{"formula": "Si0.5Ge0.5(100)-(2×1):Cl with one Cl per dimer atom", "case": "Si atom (in H8NSi3; bonded to 3 H and N; one of 2 alike) of reacted trisilylamine (split into ClH8NSi3 (with Cl from the slab, with no bond to the surface) and H (on Ge)), coverage 0.82 per nm²", "xc": "r²SCAN on r²SCAN+rVV10 geometries", "remark": "one random arrangement of the alloy; other products may be lower", "Bader charge of Si (ground state) [e]": 2.74, "Bader charge of Si (with the core hole, counting its charge) [e]": 2.02, "adsorbate's gain of Bader electrons with the core hole (which overstates the charge transfer)": 0.07}
{"formula": "bare Cu2O(111)", "case": "Si atom (in Cl3Si; bonded to 3 Cl, and to O of the surface) of reacted SiCl4 (split into Cl3Si (on Cu and O) and Cl (on Cu)), coverage 0.81 per nm²", "xc": "r²SCAN on r²SCAN+rVV10 geometries", "remark": "another termination may be more stable; the surface is metastable, as it has a lower form; includes a rearrangement of the slab; other products may be lower", "Bader charge of Si (ground state) [e]": 2.97}
{"formula": "clean (001)-oriented C54 TiSi2 surface", "case": "surface Si atom (bonded to 4 Ti and 2 Si, and to 2 C and Co of the adsorbate; level with the adsorbate-free surface's top heavy atom) beside intact adsorbed dicobalt hexacarbonyl tert-butylacetylene, coverage 0.64 per nm²", "xc": "r²SCAN on r²SCAN+rVV10 geometries", "remark": "the thin slab distorts; the surface is metastable, as it has a lower form; partly dissociated, with a bond stretched by over 18%", "Bader charge of Si (ground state) [e]": 0.33, "Bader charge of Si (with the core hole, counting its charge) [e]": -0.46}
{"formula": "4H-SiC", "sg": "P63mc", "case": "Cl on C's site next to interstitial O, 4H polytype, charge -1, on the C site with 4 Si at 1.89 Å", "xc": "DFT (r2SCAN)", "Bader charge of Si (mean over 2 atoms 1.8 Å from the defect's centre) [e]": 2.79, "Bader charge of Si (one atom 2.6 Å from the defect's centre) [e]": 2.74, "Bader charge of C (mean over 4 atoms 2.9 Å from the defect's centre) [e]": -2.72, "Bader charge of Si (one atom 2.9 Å from the defect's centre) [e]": 2.69, "Bader charge of Si (one atom 3.0 Å from the defect's centre) [e]": 2.78, "Bader charge of Si (one atom 3.1 Å from the defect's centre) [e]": 2.05}
{"formula": "Si(110) surface with each outermost Si atom capped by one H atom", "case": "surface Si atom (bonded to 3 Si, and to O of the adsorbate; 2.0 Å below the adsorbate-free surface's top heavy atom) beside reacted H2O2 (split into 2 × OH (on Si)), coverage 0.80 per nm²", "xc": "r²SCAN on r²SCAN+rVV10 geometries", "remark": "other products may be lower", "Bader charge of Si (ground state) [e]": 0.92, "Bader charge of Si (with the core hole, counting its charge) [e]": -0.36}
{"formula": "distorted cubic TaN(100) without adsorbates", "case": "Si atom (bonded to H and 3 C) of intact adsorbed SiHMe3, coverage 0.65 per nm²", "xc": "r²SCAN on r²SCAN+rVV10 geometries", "remark": "the thin slab distorts; the surface is metastable, as it has a lower form; at best metastable, as a reacted form is lower", "Bader charge of Si (ground state) [e]": 2.76}
{"formula": "monoclinic gallium sesquioxide", "case": "Li-Si pair (LiGa–SiGa), charge -1, on the Ga site with 4 O at 1.84 to 1.87 Å and the Ga site with 6 O at 1.94 to 2.07 Å, atom: Si with 4 O at 1.61 to 1.68 Å, part of the defect", "xc": "DFT (r2SCAN)", "Bader charge of Si (ground state) [e]": 3.20}
{"formula": "monoclinic ZrO2", "sg": "P21/c", "case": "Ga on Zr's site next to Si on Zr's site, charge -1, atom: Si with 4 O at 1.65 to 1.68 Å, part of the defect", "xc": "DFT (r2SCAN)", "Bader charge of Si (ground state) [e]": 3.19}
{"formula": "amorphous SiO2 with 2.1 OSiMe3 and 2.1 OH per nm²", "case": "surface Si atom (bonded to O and 2 C, and to Cl of the adsorbate; 1.1 Å below the adsorbate-free surface's top heavy atom) beside reacted BCl3 (split into CH3BCl2 (with CH3 from the slab, with no bond to the surface) and Cl (on Si)), coverage 0.69 per nm²", "xc": "r²SCAN on r²SCAN+rVV10 geometries", "remark": "one small patch, and a learned potential made the glass; the surface is metastable, as it has a lower form; other products may be lower", "Bader charge of Si (ground state) [e]": 2.93, "Bader charge of Si (with the core hole, counting its charge) [e]": 2.31}
{"formula": "additional silicon atom in the amorphous W50Si20N30 matrix", "case": "relaxed from the largest voids, mean over sites", "xc": "DFT (r2SCAN)", "remark": "a learned potential made the glass", "Bader charge of Si (at rest) [e]": 0.46, "Bader volume of Si (at rest) [Å³]": 11.6, "magnetic moment of Si (at rest) [μB]": 0, "distance from Si to its nearest atom (at rest) [Å]": 2.12}
{"formula": "hydroxylated (001) face of anatase-phase TiO2 bearing 4.7 terminal OH groups per square nanometer", "case": "Si atom (bonded to 2 N and 2 C) of intact adsorbed SiMe2(NMe2)2, coverage 0.78 per nm²", "xc": "r²SCAN on r²SCAN+rVV10 geometries", "remark": "the real surface's full reconstruction is left out; at best metastable, as a reacted form is lower", "Bader charge of Si (ground state) [e]": 2.91, "Bader charge of Si (with the core hole, counting its charge) [e]": 2.35, "adsorbate's gain of Bader electrons with the core hole (which overstates the charge transfer)": 0.12}